First-principles data

N12 gives SrCa2MoN4 [Pmn21] (at a pressure of 8 GPa) a hole mass (harmonic mean over directions) of 1.834 m_e.